First-principles data

crystal, symmetry, case, method, remark, result, measured
rutile TiO2, P42/mnm, -, DFT (LDA), -, calculated largest gap near EF 1.795 eV; calculated ε(lowest unoccupied) − ε(highest occupied) 1.795 eV, "band gap = 3.0 eV (rutile, direct)"
Mg2Sc3Ni2, Cmmm, "(110) surface, 10.8 Å film", DFT-PBEsol, -, surface energy 1.43 J/m², -
Hf2WSi3C6, P3m1, "Ge substituting for Si (site 2 of 3), 1 in 9", N12, -, density of electronic states g(E) within roughly 0.4 eV on either side of the Fermi level 0.213 states/eV per atom, -
Zr2TiGa2, P4/mbm, "(100) surface, 7.0 Å film", DFT (r2SCAN), -, calculated electronic band gap 0.00 eV, -
Ba2CdSb2, Cmc2_1, "V_Ba^× center (7-fold site), 30-atom cell", DFT (r2SCAN), -, "avg. 1NN radial relaxation around the defect (+ outward, − inward) -0.084 Å; maximum host-atom displacement Δr_max 0.535 Å", -
Nb3Si2, P4/mbm, "Ge substituting for Si, 1 in 12", DFT-PBEsol, -, density of electronic states g(E) within roughly 0.4 eV on either side of the Fermi level 0.593 states/eV per atom, -
NbW3, P4_2/mmc, "W_Nb^× center, 32-atom cell, Nb-rich", PET-MAD-S 1.6 (machine-learned potential), -, energy of formation 0.14 eV, -
Ruddlesden-Popper dibarium stannate, -, "Ge_O center (next to 1 Sn), 1 in 20", hybrid DFT (HSE06), -, cell length a 4.204 Å; cell parameter along the c axis 13.61 Å; average distance from the dopant atom to the nearest neighboring atom 2.525 Å; relative change in mean atomic volume 5.171 %, -
MgSnZn2O4, Cm, "(010) surface, 5.0 Å film", SG4, doubtful: it includes the strain energy of another functional's geometry, surface energy 0.58 J/m², -
Ca4FeO5, I4/m, "(110) surface, 10.4 Å film", r2SCAN+rVV10, -, vacuum work function 1.77 eV, -
W3Ta3Al2, Pmm2, -, MS1, -, average volume per atom 16.1 Å^3/atom, -
MgY3N, R-3c, "(10-10) surface, 5.9 Å film", BEEF-vdW, doubtful: it includes the strain energy of another functional's geometry, surface energy 1.17 J/m², -